Simulation summary

| formula | case | theory | remark | result |
|---|---|---|---|---|
| isolated neutral Ne–Ge atom pair | lowest potential curve found, separated-atom asymptote set to zero | scalar-relativistic CCSD(T) | not checked against measurements | energy relative to the separated atoms at R = 0.15 Å 10679.6 eV; energy relative to the separated atoms at R = 0.2 Å 6135.3 eV; energy relative to the separated atoms at R = 0.25 Å 3933.0 eV; energy relative to the separated atoms at R = 0.3 Å 2586.7 eV; energy relative to the separated atoms at R = 0.35 Å 1749.0 eV; energy relative to the separated atoms at R = 0.4 Å 1220.8 eV |
| isolated neutral Tc–Lu atom pair | lowest potential curve found, separated-atom asymptote set to zero | scalar-relativistic MP2 | not checked against measurements; far from CCSD(T), as second order isn't enough | energy relative to the separated atoms at R = 1.3 Å 38.95 eV; energy relative to the separated atoms at R = 1.4 Å 20.93 eV; energy relative to the separated atoms at R = 1.5 Å 9.933 eV; energy relative to the separated atoms at R = 1.6 Å 3.415 eV |
| an isolated pair of neutral Ne and W atoms | lowest electronic state found, relative to the separate atoms | scalar-relativistic r2SCAN | not checked against measurements; lacks spin-orbit coupling, which matters here | energy relative to the separated atoms at R = 2.4 Å 0.418 eV; energy relative to the separated atoms at R = 2.6 Å 0.217 eV; energy relative to the separated atoms at R = 2.8 Å 0.108 eV; energy relative to the separated atoms at R = 3 Å 0.049 eV |
| isolated neutral Zn–As atom pair | lowest potential curve found, separated-atom asymptote set to zero | scalar-relativistic MP2 | not checked against measurements | energy relative to the separated atoms at R = 0.25 Å 10101.9 eV; energy relative to the separated atoms at R = 0.6 Å 869.3 eV; energy relative to the separated atoms at R = 0.7 Å 508.3 eV; energy relative to the separated atoms at R = 0.8 Å 296.6 eV; energy relative to the separated atoms at R = 0.9 Å 170.6 eV; energy relative to the separated atoms at R = 1 Å 101.9 eV |
| isolated neutral C–Si atom pair | lowest potential curve found, separated-atom asymptote set to zero | scalar-relativistic PBE0 | not checked against measurements | energy relative to the separated atoms at R = 0.3 Å 917.8 eV; energy relative to the separated atoms at R = 0.35 Å 639.4 eV; energy relative to the separated atoms at R = 0.4 Å 453.7 eV; energy relative to the separated atoms at R = 0.45 Å 328.2 eV; energy relative to the separated atoms at R = 0.5 Å 242.0 eV; energy relative to the separated atoms at R = 0.6 Å 139.4 eV |
| an isolated pair of neutral Nb and Ru atoms | lowest electronic state found, relative to the separate atoms | scalar-relativistic CCSD(T) | not checked against measurements | energy relative to the separated atoms at R = 1 Å 177.3 eV; energy relative to the separated atoms at R = 1.1 Å 103.6 eV; energy relative to the separated atoms at R = 1.2 Å 59.56 eV; energy relative to the separated atoms at R = 1.3 Å 32.66 eV; energy relative to the separated atoms at R = 1.4 Å 16.55 eV; energy relative to the separated atoms at R = 1.5 Å 6.292 eV |
| an isolated pair of neutral La and W atoms | lowest electronic state found, relative to the separate atoms | scalar-relativistic LDA | not checked against measurements | energy relative to the separated atoms at R = 0.4 Å 8730.4 eV; energy relative to the separated atoms at R = 0.45 Å 6036.0 eV; energy relative to the separated atoms at R = 0.5 Å 4322.2 eV; energy relative to the separated atoms at R = 0.6 Å 2363.9 eV; energy relative to the separated atoms at R = 0.7 Å 1347.1 eV; energy relative to the separated atoms at R = 0.8 Å 794.0 eV |
| isolated neutral Ti–Nb atom pair | lowest potential curve found, separated-atom asymptote set to zero | scalar-relativistic Hartree-Fock | not checked against measurements | energy relative to the separated atoms at R = 0.25 Å 9422.7 eV; energy relative to the separated atoms at R = 0.3 Å 6260.6 eV; energy relative to the separated atoms at R = 0.35 Å 4242.7 eV; energy relative to the separated atoms at R = 0.4 Å 2931.1 eV; energy relative to the separated atoms at R = 0.45 Å 2104.2 eV; energy relative to the separated atoms at R = 0.5 Å 1551.1 eV |
| isolated neutral Te–Os atom pair | lowest potential curve found, separated-atom asymptote set to zero | scalar-relativistic ωB97M-V | not checked against measurements | energy relative to the separated atoms at R = 0.4 Å 8516.1 eV; energy relative to the separated atoms at R = 0.45 Å 5911.9 eV; energy relative to the separated atoms at R = 0.5 Å 4243.8 eV; energy relative to the separated atoms at R = 0.6 Å 2346.2 eV; energy relative to the separated atoms at R = 0.7 Å 1349.5 eV; energy relative to the separated atoms at R = 0.8 Å 799.2 eV |
| isolated neutral Li–Lu atom pair | lowest potential curve found, separated-atom asymptote set to zero | scalar-relativistic PBE0 | not checked against measurements | energy relative to the separated atoms at R = 0.125 Å 9025.9 eV; energy relative to the separated atoms at R = 0.15 Å 6461.3 eV; energy relative to the separated atoms at R = 0.2 Å 3582.9 eV; energy relative to the separated atoms at R = 0.25 Å 2162.4 eV; energy relative to the separated atoms at R = 0.3 Å 1401.1 eV; energy relative to the separated atoms at R = 0.35 Å 954.8 eV |
| isolated neutral Cr–As atom pair | lowest potential curve found, separated-atom asymptote set to zero | scalar-relativistic Hartree-Fock | not checked against measurements | energy relative to the separated atoms at R = 2 Å 1.632 eV; energy relative to the separated atoms at R = 2.2 Å 0.382 eV |
| isolated neutral As–W atom pair | lowest potential curve found, separated-atom asymptote set to zero | scalar-relativistic MP2 | not checked against measurements; lacks spin-orbit coupling, which matters here | energy relative to the separated atoms at R = 1 Å 184.9 eV; energy relative to the separated atoms at R = 1.1 Å 116.9 eV; energy relative to the separated atoms at R = 1.3 Å 47.31 eV; energy relative to the separated atoms at R = 1.4 Å 29.33 eV; energy relative to the separated atoms at R = 1.5 Å 17.00 eV; energy relative to the separated atoms at R = 1.6 Å 8.795 eV |
| isolated neutral Ni–Rb atom pair | lowest potential curve found, separated-atom asymptote set to zero | scalar-relativistic MP2 | not checked against measurements; far from CCSD(T), as second order isn't enough | energy relative to the separated atoms at R = 1.4 Å 13.12 eV; energy relative to the separated atoms at R = 1.5 Å 6.935 eV; energy relative to the separated atoms at R = 1.6 Å 3.493 eV |
| isolated neutral P–Zn atom pair | lowest potential curve found, separated-atom asymptote set to zero | scalar-relativistic MP2 | not checked against measurements | energy relative to the separated atoms at R = 0.5 Å 877.6 eV; energy relative to the separated atoms at R = 0.6 Å 505.4 eV; energy relative to the separated atoms at R = 0.7 Å 284.0 eV; energy relative to the separated atoms at R = 0.8 Å 164.2 eV; energy relative to the separated atoms at R = 0.9 Å 99.59 eV; energy relative to the separated atoms at R = 1 Å 63.26 eV |
| isolated neutral Lu–Au atom pair | lowest potential curve found, separated-atom asymptote set to zero | scalar-relativistic r2SCAN | not checked against measurements | energy relative to the separated atoms at R = 1 Å 289.6 eV; energy relative to the separated atoms at R = 1.1 Å 178.1 eV; energy relative to the separated atoms at R = 1.2 Å 111.3 eV; energy relative to the separated atoms at R = 1.3 Å 70.13 eV; energy relative to the separated atoms at R = 1.4 Å 44.16 eV; energy relative to the separated atoms at R = 1.5 Å 27.47 eV |
| an isolated pair of neutral Rb and Os atoms | lowest electronic state found, relative to the separate atoms | scalar-relativistic MP2 | not checked against measurements; lacks spin-orbit coupling, which matters here | energy relative to the separated atoms at R = 1.8 Å 5.275 eV; energy relative to the separated atoms at R = 2.2 Å 0.622 eV; energy relative to the separated atoms at R = 2.4 Å -0.268 eV; energy relative to the separated atoms at R = 2.6 Å -0.765 eV |
| isolated neutral Ti–Au atom pair | lowest potential curve found, separated-atom asymptote set to zero | scalar-relativistic ωB97M-V | not checked against measurements | energy relative to the separated atoms at R = 0.3 Å 9742.7 eV; energy relative to the separated atoms at R = 0.35 Å 6520.7 eV; energy relative to the separated atoms at R = 0.4 Å 4466.3 eV; energy relative to the separated atoms at R = 0.45 Å 3142.0 eV; energy relative to the separated atoms at R = 0.5 Å 2275.3 eV; energy relative to the separated atoms at R = 0.6 Å 1265.4 eV |
| isolated neutral He–N atom pair | lowest potential curve found, separated-atom asymptote set to zero | scalar-relativistic PBE0 | not checked against measurements | energy relative to the separated atoms at R = 2 Å 0.250 eV; energy relative to the separated atoms at R = 2.2 Å 0.112 eV; energy relative to the separated atoms at R = 2.4 Å 0.048 eV; energy relative to the separated atoms at R = 2.6 Å 0.018 eV |
| isolated neutral B–Y atom pair | lowest potential curve found, separated-atom asymptote set to zero | scalar-relativistic ωB97M-V | not checked against measurements | energy relative to the separated atoms at R = 0.4 Å 839.0 eV; energy relative to the separated atoms at R = 0.45 Å 608.4 eV; energy relative to the separated atoms at R = 0.5 Å 451.8 eV; energy relative to the separated atoms at R = 0.6 Å 265.1 eV; energy relative to the separated atoms at R = 0.7 Å 163.4 eV; energy relative to the separated atoms at R = 0.8 Å 101.3 eV |
| isolated neutral Zn–Os atom pair | lowest potential curve found, separated-atom asymptote set to zero | scalar-relativistic r2SCAN | not checked against measurements | energy relative to the separated atoms at R = 0.8 Å 446.1 eV; energy relative to the separated atoms at R = 0.9 Å 266.8 eV |
| isolated neutral In–Bi atom pair | lowest potential curve found, separated-atom asymptote set to zero | scalar-relativistic CCSD(T) | not checked against measurements; lacks spin-orbit coupling, which matters here | energy relative to the separated atoms at R = 2 Å 3.895 eV; energy relative to the separated atoms at R = 2.2 Å 0.934 eV; energy relative to the separated atoms at R = 2.4 Å -0.453 eV; energy relative to the separated atoms at R = 2.6 Å -1.058 eV |
| free pair of neutral oxygen atoms | lowest potential curve found, separated-atom asymptote set to zero | scalar-relativistic PBE0 | not checked against measurements; the basis may hold a barely bound electron too tightly | energy relative to the separated atoms at R = 0.7 Å 36.30 eV |
| isolated neutral Al–Ti atom pair | lowest potential curve found, separated-atom asymptote set to zero | scalar-relativistic Hartree-Fock | not checked against measurements | energy relative to the separated atoms at R = 1 Å 73.56 eV; energy relative to the separated atoms at R = 1.1 Å 48.65 eV; energy relative to the separated atoms at R = 1.2 Å 32.96 eV; energy relative to the separated atoms at R = 1.3 Å 22.62 eV; energy relative to the separated atoms at R = 1.4 Å 15.97 eV; energy relative to the separated atoms at R = 1.5 Å 11.64 eV |
| an isolated pair of neutral Li and Cu atoms | lowest electronic state found, relative to the separate atoms | scalar-relativistic MP2 | not checked against measurements | energy relative to the separated atoms at R = 1.3 Å 3.211 eV; energy relative to the separated atoms at R = 1.4 Å 1.690 eV; energy relative to the separated atoms at R = 1.5 Å 0.593 eV; energy relative to the separated atoms at R = 1.6 Å -0.207 eV; energy relative to the separated atoms at R = 1.8 Å -1.192 eV |